Ge5S2SeTe2 (010) [Cm], 5.9 Å thick by WC → ionization energy 4.77 eV
AgCuSb (001) [P4/nmm], 12.6 Å thick by WC (remark: doubtful) → density of states within about 0.2 eV of the Fermi level 0.455 states/eV per atom
BaCu8P4 (100) [P-1], 10.1 Å thick by DFT-r2SCAN → density of states within about 0.2 eV of the Fermi level 0.360 states/eV per atom
BaMg (101) [P4/mmm], 12.1 Å thick by DFT-r2SCAN → surface energy 0.43 J/m2